DFT results

Co9S4 [I4/m, #87]
functional: r2SCAN
volume: 13 Å³ per atom

GaGeSe [R-3m, #166]
functional: vdW-DF-cx
density: 5.06 g/cm³
energy above competing phases: 11 meV/atom

Ca4SiTe2 [Pnma, #62]
functional: r2SCAN
density: 3.35 g/cm³
energy above competing phases: 119 meV/atom
cohesive energy: 3.72 eV/atom

Y2O2Se (yttrium oxyselenide) [I4/mmm, #139], nitrogen replacing oxygen (N(O))
functional: r²SCAN+rVV10, against HSE06's band edges
dopant acceptor level above the valence-band top: 0.61 eV
defect's deepest level, from the nearer band edge: 0.61 eV